{"compound": "cadmium iron silicide (Cd2Fe3Si)", "space_group": "R-3m, #166", "system": "(0001) biaxial strain, ε = +1.6%", "method": "WC", "magnetic moment per atom [μB/atom]": 1.04}
{"compound": "Cr-Mn-Ru compound CrMn2Ru", "space_group": "Fm-3m, #225", "method": "PBEsol", "remark": "doubtful", "elastic tensor component C12 [GPa]": 145.6, "elastic tensor component C44 [GPa]": 108.0, "maximum site-projected spin moment [μB]": 2.707, "Poisson's ratio (Voigt–Reuss–Hill average)": 0.319, "isotropic aggregate V_P [km/s]": 5.470, "transverse wave speed c_T in a polycrystalline solid [km/s]": 2.823}